Formula  Symmetry  Case  Theory  Remark  E_form [eV]
Sc2YAlO6  No. 8  neutral antisite Y on the Sc sublattice (Y_Sc) (site 1 of 2), 30-atom supercell, elemental reference states  PBEsol  -  0.48
NaCl-type cadmium sulfide  -  neutral Cd monovacancy (V_Cd), 32-atom host supercell, Cd-rich regime  MACE-MPA-0+D3(BJ) (machine-learned potential)  -  2.61
SnGe4Si7  P1  neutral Sn-on-Si antisite (site 1 of 7), 24-atom cell, from the pure elements  LDA  doubtful: it includes the strain energy of another functional's geometry  0.38
Al3N2P  P3m1  neutral H interstitial, 24-atom cell, from the pure elements  PET-MAD-S 1.6 (machine-learned potential)  -  0.85
ZrMoSe4  P-6m2  neutral O interstitial, 24-atom cell, from the pure elements  PBE  doubtful: it includes the strain energy of another functional's geometry  -2.27
rock-salt tantalum carbide  No. 225  neutral C self-interstitial (C_i), 32-atom host supercell, Ta-rich regime  optB88-vdW  doubtful: it includes the strain energy of another functional's geometry  7.12
Ge5Si9  No. 160  neutral Ge monovacancy (V_Ge) (site 2 of 5), 42-atom host supercell, Si-rich regime  PBE  doubtful: it includes the strain energy of another functional's geometry  2.49
Hf3ZrO8  Pmm2  neutral Zr-on-Hf antisite (site 1 of 2), 48-atom cell, from the pure elements  AM05  doubtful: it includes the strain energy of another functional's geometry  0.28
MoSi2C3  No. 156  neutral antisite C on the Mo sublattice (C_Mo) (site 1 of 2), 48-atom supercell, elemental reference states  r2SCAN  -  2.39
MgZnSSe  P3m1  neutral Mg vacancy, 36-atom cell, from the pure elements  MACE-MPA-0+D3(BJ) (machine-learned potential)  -  4.26
ordered Sc0.5Al0.5N  No. 12  neutral Al monovacancy (V_Al), 36-atom supercell under +1% (11-20) biaxial strain ({110} of the parent cubic lattice), pure-element chemical potentials  PBE  -  7.51
fcc silver  -  neutral N interstitial (N_i), 27-atom supercell, elemental reference states  PBEsol  doubtful  3.06
TiTaAl6  No. 123  neutral Ta monovacancy (V_Ta), 32-atom supercell, elemental reference states  LDA  doubtful: it includes the strain energy of another functional's geometry  1.80
2H-niobium disulfide  No. 194  neutral Nb monovacancy (V_Nb), 24-atom host supercell, Nb-rich regime  rSCAN  doubtful: it includes the strain energy of another functional's geometry  5.93
6R-TaS2  R3m  neutral B interstitial, 24-atom cell, S-rich  PET-OMat-S (machine-learned potential)  doubtful: it includes the strain energy of another functional's geometry  1.02
beta-Si3N4  P63/m  neutral Si vacancy, 28-atom cell, N-rich  SevenNet-0 (machine-learned potential)  -  8.21